| compound | case | theory | computed width of the largest electronic gap close to E_F [eV] | computed energy separation between the highest filled and lowest empty states [eV] |
|---|---|---|---|---|
| As4P3Br3 | neutral As vacancy (next to 1 As and 4 Br) in a sheet, 30-atom cell | optB86b-vdW | 0.447 | 0.000 |